Q: What does DFT-HSE06 give for a Ni atom occupying an Al lattice site (Ni_Al) in alpha-Al2O3 (charge -2, spin 1/2, about C1 symmetry, nucleus: Al with 6 O at 1.81 to 2.07 Å, 2.76 Å from the atom with the most spin) (remark: the isotropic part lacks core polarization)?
A: The smallest-magnitude principal value of the ²⁷Al hyperfine tensor is 0.13 MHz, the principal ²⁷Al hyperfine coupling of second-largest magnitude is -2.67 MHz and the principal ²⁷Al hyperfine coupling of largest magnitude is -2.71 MHz.

Task: estimate the DFT-HSE06 result for Co on Al's site in wurtzite AlN (P63mc) (charge -1, spin 3/2, about C3v symmetry, nucleus: Al with 4 N at 1.84 to 1.91 Å, 3.06 Å from the atom with the most spin, mean of 3 alike) (remark: the isotropic part lacks core polarization).
Answer: smallest-magnitude principal value of the ²⁷Al hyperfine tensor 0.56 MHz, principal ²⁷Al hyperfine coupling of second-largest magnitude 0.88 MHz and principal ²⁷Al hyperfine coupling of largest magnitude 2.69 MHz